N-Nb2O5, +3% biaxial strain parallel to (100), zero out-of-plane strain | GGA-PBEsol | computed min. direct gap: 2.010 eV; vs lab value: unstrained Nb2O5 (orthorhombic, Pbam): band gap = 3.5 eV